First-principles data

formula	space group	system	method	remark	result
a (111) superlattice of perovskite SrTiO3 and CaTiO3	-	2 and 2 cation planes in turn, stress-free, space group P1	PBEsol	not checked against measurements	lowest zone-center optical phonon (40-atom cell, no LO-TO splitting) 41 cm-1; highest zone-center optical phonon (40-atom cell, no LO-TO splitting) 808 cm-1
wurtzite GaN co-doped with Zn (16.7% of cation sites) and Hf (16.7% of cation sites)	-	(0001)-oriented film at -2% biaxial strain, single Ga₃₂Zn₈Hf₈N₄₈ special quasirandom structure	LDA	the same calculation in r2SCAN+rVV10 missed its lab check	optical permittivity perpendicular to c 6.31; optical permittivity along c 6.60
Ta(CH3)Cl adsorbed on N-terminated ε-TaN(10-11)	-	-	RPBE//rev-vdW-DF2	the same calculation in rev-vdW-DF2 missed its lab check	formation energy (against Ta(s), CH4(g), HCl(g) and H2(g)) -1.02 eV
a free-standing (011) film of 8 cation layers cut from monoclinic (P21/c) ZrO2	-	2×1 cell, bare	r2SCAN+rVV10	not checked against measurements	surface energy (mean of both faces) 1.80 J/m²; energy relative to the bulk monoclinic (P21/c) phase 533.0 meV per cation; magnitude of the difference between its faces' vacuum levels 0.00 eV
tetragonal Re₂Al	No. 139	0.2 at.% Re-rich	RPBE + dilute-defect thermodynamics	the same calculation in r2SCAN missed its lab check on diffusion in compounds; a lower path may exist	effective activation energy at 300 °C of diffusion by the divacancy, formation plus migration (in the basal plane) 6.55 eV; effective activation energy at 300 °C of diffusion by the Al interstitial, formation plus migration (in the basal plane) 8.01 eV; effective activation energy at 300 °C of diffusion by the Re interstitial, formation plus migration (in the basal plane) 8.01 eV
an O vacancy near the interface of Al2O3 on Al0.25Ga0.75N(0001)	-	2.7 Å into the amorphous Al2O3 from interface 1, the Ga face, (0001), of Al0.25Ga0.75N against Al2O3, total charge +1, reaction: H in the O vacancy → the vacancy + H on a nearby anion	HSE06	one path at one site in one model; not checked against measurements	forward barrier 2.35 eV; reverse barrier 0.28 eV; reaction energy (final less initial state) 2.06 eV
Sr-site-substituted SrTiO₃ in the perovskite structure (4 Ca per 8 f.u.)	-	single quasirandom Pm structure, (001) thin film at a biaxial misfit strain of 0%, pseudocubic lattice parameters a ≤ b	LDA	not checked against measurements; the perovskite cell's tilts and polarity may come from its cation order; for one orientation of the dopants	mean bond angle at the anions that join octahedra 159.9 degrees
Pca2_1 HfO₂ (011) slab in vacuum (8 cation layers)	-	top and bottom surfaces each losing 2 O per 37 Å² cell and gaining 2 F per O lost, polar direction c	PBEsol on r2SCAN+rVV10 geometries	not checked against measurements; includes the effect of the field from its faces' net charge; rough, as the bare film leaves this phase	energy change from the bare film (per O replaced by 2 F, taking up HF and giving off H2O, negative if favorable) -1.787 eV
low-density amorphous InGaZnO₄ (4.75 g/cm³)	-	O atom (bonded to 1 In, 1 Ga and 1 Zn; 2.76 Å from the defect) at an O vacancy holding two H (charge 0; as two H on metals; the missing O was bonded to 1 In and 3 Zn; nearest metals Zn at 1.9 Å, In at 2.0 Å, Zn at 2.1 Å, Zn at 2.9 Å and Zn at 3.1 Å)	LAK on r2SCAN geometries	such values missed their lab check; a learned potential made the glass	quadrupole coupling C_Q of ¹⁷O 4.41 MHz
B-Ta2O5	C2/c	Nb on Ta's site	r2SCAN	-	unpaired electrons (charge 0) 0.0; unpaired electrons (charge -1) 1; local moment on the Nb atom (charge -1, in its PAW sphere) 0.44 μB
layered hexagonal GaN with Ti donors on 18.8% of the cation sublattice and compensating metal-site vacancies on 6.25% of it, flat layers imposed	-	cell and ions relaxed to zero stress, single Ga₃₆Ti₉N₄₈ SQS cell	HSE06 on r2SCAN+rVV10 geometries	not checked against measurements	highest filled level relative to the wurtzite phase's (aligned at the anions) 0.01 eV; lowest empty level relative to the wurtzite phase's (aligned at the anions) -0.21 eV
electron-impact dissociative attachment of AlHFCl gas forming AlHCl and F⁻	-	-	ωB97M-V//ωB97X-D3(BJ)	not checked against measurements	thermochemical threshold energy at 0 K 3.41 eV